Calculated properties

Crystal, Symmetry, System, Theory, Result
BaPdZn2, Cmcm, "(001) face, 7.6 Å thick film", PBEsol, surface energy γ 0.78 J m⁻²
V2In, I4/mmm, "(100) face, 7.9 Å thick film", HSE12s, theoretical bandgap 0.00 eV